First-principles data

ωB97M(2) with measured sublimation enthalpies and rev-vdW-DF2's formation energy of the solid predicts that the reaction MoOCl4(g) + 11/4 SiH3CH3(g) → MoSi2(s) + 3/4 SiCl4(g) + CO(g) + 17/4 H2(g) + 7/4 CH4(g) + HCl(g) (remark: the same calculation in ωB97M-V missed its lab check) has a reaction enthalpy at 298 K of -2.90 eV. transition-state theory on RPBE//r2SCAN+rVV10 predicts that the reaction O-Ti(NMe2)3* + H2O → O-Ti(NMe2)2(OH)* + HNMe2 (co-reactant's ligand exchange; following O-H* + Ti(NMe2)4 → O-Ti(NMe2)3* + HNMe2; the grafted Ti is bonded to one O of the surface) on hydroxylated TiO2 (anatase) (001), 4.7 terminal OH/nm^2 (1.28 nm² cell) (remark: r2SCAN+rVV10 missed its lab check on barriers; a barrierless path may exist; a higher saddle may lie on the way; a lower path may exist) has a log10 of the rate of crossing the barrier in s⁻¹ (from the gas at 1 Torr, per free site, 100 °C) of -9.4, a log10 of the rate of crossing the barrier in s⁻¹ (from the gas at 1 Torr, per free site, 200 °C) of -7.0, a log10 of the rate of crossing the barrier in s⁻¹ (from the gas at 1 Torr, per free site, 300 °C) of -5.4, a log10 of the rate of crossing the barrier in s⁻¹ (from the gas at 1 Torr, per free site, 400 °C) of -4.2, a log10 of the rate constant of crossing the barrier in s⁻¹ (from the adsorbed state, 100 °C) of -1.7 and a log10 of the rate constant of crossing the barrier in s⁻¹ (from the adsorbed state, 200 °C) of 1.4. r2SCAN+rVV10//rev-vdW-DF2 gives RhI adsorbed on the Rh(111) surface (remark: the same calculation in rev-vdW-DF2 missed its lab check; the slab's lower magnetic state isn't used) a formation energy (against Rh(s), HI(g) and H2(g)) of -0.94 eV. RPBE//rev-vdW-DF2 predicts that the reaction CoCp(CO)2(g) + 2 SiH3CH3(g) → CoSi2(s) + C2H4(g) + 5/2 C2H2(g) + 2 CO(g) + 4 H2(g) (remark: this method missed its lab check, putting depositions too far uphill) has an electronic reaction energy of 6.85 eV, a reaction free energy with each gas at 1 bar (200 °C) of 2.11 eV, a reaction free energy with each gas at 1 bar (300 °C) of 1.25 eV and a reaction free energy with each gas at 1 bar (400 °C) of 0.39 eV. r2SCAN gives an In atom (bonded to 6 O; 3.04 Å from the defect) at interstitial H (charge -1; as a hydroxyl; nearest metals Ga at 2.3 Å, Ga at 2.6 Å, In at 2.9 Å, Ga at 2.9 Å and Zn at 3.0 Å) in a-InGaZnO4 obtained at a quenching rate of 270 K ps⁻¹ (remark: not checked against measurements; a learned potential made the glass; metals trap two of the electrons, and in HSE06 such forms are almost never as stable as charge +1; includes a lasting rearrangement of the glass; without the cell's charged background, about 0.2 eV higher per unit of positive charge; with the core hole its sign may differ) an initial-state In 1s binding-energy shift (relative to its element's mean in the defect-free film) of -0.23 eV and an initial-state In 1s binding-energy shift (relative to the same atom without the defect) of 0.22 eV. CCSD(T) with measured sublimation enthalpies and rev-vdW-DF2's formation energy of the solid gives the reaction Pt(PF3)4(g) + 2 SiH3Cl(g) → PtSi(s) + 4 PF3(g) + SiCl2(g) + 3 H2(g) a reaction enthalpy at 298 K of 1.57 eV. ωB97M-V/C-PCM//B3LYP-D4 with no outer waters and a literature proton hydration energy gives the loss of H⁺ from [Ge(H3SiO4)(OH)4]⁻ to give [Ge(H2SiO4)(OH)4]²⁻ in aqueous solution (ligand, in any protonation state: silicate) (remark: the same calculation in ωB97M-V/SMD missed its lab check) a pKa at 25 °C of 19.8. B2GP-PLYP-D3(BJ)//ωB97X-D3(BJ) predicts that the removal of one hydrogen atom from an isolated CHBr3 molecule to leave CBr3 (remark: not checked against measurements) has a bond dissociation energy at 0 K of 3.88 eV.